Crystal & Symmetry & Case & Theory & Remark & Isotropic ¹¹⁵In hyperfine coupling a [MHz] & Axial ¹¹⁵In hyperfine coupling b (A∥ = a + 2b) [MHz] \\
\hline
bixbyite In2O3 & Ia-3 & Zr on In's site next to a vacancy of In, charge -1, spin 1/2, on the In site with 6 O at a mean 2.18 Å and the In site with 6 O at a mean 2.19 Å, about C1 symmetry, nucleus: In with 6 O at 2.14 to 2.20 Å, 4.51 Å from the atom with the most spin & r2SCAN on HSE06 geometries & this charge is never the stable one; the isotropic part lacks core polarization & -34.2 & 1.47 \\